Calculated properties

HfCp(NMe2)3 adsorbed on Si(100)-(2×1), with one H on each dimer atom (coverage 0.85 per nm², intact) was studied in r2SCAN+rVV10, where its min. nonbonded d(Hf···H), Hf in adsorbate, H in surface equals 3.32 angstrom, its maximum adsorption-induced Hf–C bond length change equals -0.050 angstrom and its maximum adsorption-induced Hf–N bond length change equals 0.026 angstrom.
Within DFT (r2SCAN), interstitial sodium (Na<sub>i</sub>) in monoclinic hafnium(IV) oxide (remark: this charge state isn't settled) is found to have a d<sub>min</sub>(Na–O), q = 0 of 2.05 angstrom.
Within DFT (r2SCAN), a tantalum atom occupying a gallium lattice site (Ta<sub>Ga</sub>) in monoclinic gallium sesquioxide (ground-state configuration in each charge state) (remark: one charge would lose its carrier to a band; not checked against measurements) is found to have a (+1/+2) charge transition level above the VBM of 3.05 eV, a pressure coefficient of ε(+2/+1) − E<sub>V</sub> of 6 meV/GPa and a pressure derivative of the (+2/+1) level depth below the conduction-band minimum of 39 meV/GPa.
A palladium atom occupying a silicon lattice site (Pd<sub>Si</sub>) in 4H-carborundum (ground-state configuration in each charge state) was studied in DD-r2SCAN (remark: not checked against measurements), where its relaxation volume ΔV<sub>rel</sub> of the 0 charge state equals 6.4 Å3, its strain derivative of the formation energy in charge state 0 under tensile biaxial strain in the (001) plane equals -136 meV/%, its minimum ∂E<sub>form</sub>/∂ε over orientations, uniaxial tension along [100] with lateral relaxation, charge state 0 equals -66 meV/% and its strain derivative of the defect formation energy for uniaxial stress along [100] (tensile strain positive), charge state 0, maximum over defect orientations equals -32 meV/%.